Calculated properties

NaMgF3 in Pm-3m by PBE+D3(BJ) (remark: doubtful) => hole mass (harmonic mean over directions) 2.680 m_e
SZO in Amm2 by PBEsol (remark: doubtful) => hole mass (harmonic mean over directions) 1.276 m_e
15R-silicon carbide, +2.25% [0001]/[112̄0] shear strain by PBEsol => hole mass (harmonic mean over directions) 0.645 m_e, energy relative to the unstrained cell 2.590 meV/atom, shear stress 3.560 GPa [lab value: unstrained SiC (6H, P63mc): hole mass 1 m_e (single overall value)]
ScCu2GaO4 in P-3m1, at 3 GPa by r2SCAN (remark: doubtful) => hole mass (harmonic mean over directions) 1.867 m_e